Computed values

Q: What does r2SCAN give for an O vacancy with added 2 H near the interface of SiO2 on the polar faces of Al0.25Ga0.75N (1.0 Å into the amorphous SiO2 from interface 1, the metal face, (0001), of Al0.25Ga0.75N against SiO2) (remark: one site in one model; shallow levels aren't counted; the passivant doesn't stay bonded at the defect; includes a wider rearrangement of the stack)?
A: The stable charge with the Fermi level at the VBM of Al0.25Ga0.75N is 4 e and the stable charge with the Fermi level at the CBM of Al0.25Ga0.75N is 0.00 e.

Task: estimate the HISS result for an N dangling bond (backed by two Si and one Ga) with added F near the interface of Si3N4 on the polar faces of Al0.25Ga0.75N (1.3 Å into the amorphous Si3N4 from interface 1, the metal face, (0001), of Al0.25Ga0.75N against Si3N4) (remark: one site in one model; shallow levels aren't counted; a lower structure may be missing; the passivant also bonds to other atoms; the passivant doesn't stay bonded at the defect; the defect moves or rebonds away from this site).
Answer: stable charge with the Fermi level at the VBM of Al0.25Ga0.75N 0.00 e and stable charge with the Fermi level at the CBM of Al0.25Ga0.75N -2 e